Simulation summary

HISS run on F on N's site with added H near the interface of Al2O3 on GaN(0001), 4.7 Å into the GaN from interface 1, the Ga face, (0001), of GaN against Al2O3 (remark: one site in one model; not checked against measurements) finished: binding energy (positive if bound) relative to a free H atom (charge +1 before and after) = 2.81 eV, binding energy (positive if bound) relative to a free H atom (Fermi level at mid-gap of GaN) = 1.57 eV, binding energy (positive if bound) relative to a free H atom (Fermi level at the CBM of GaN) = 1.65 eV
HISS run on Si vacancy containing added H near the interface of Si4O5N2 with the (001) face of Si, z = 3.4 Å into Si, with z = 0 at interface 1 (remark: one site in one model; a nearby site is lower; a lower state of another sort isn't counted; a broken-symmetry spin state; not checked against measurements) finished: binding energy (positive if bound) relative to a free H atom (charge 0 before and after) = 3.36 eV, binding energy (positive if bound) relative to a free H atom (Fermi level at mid-gap of Si) = 3.36 eV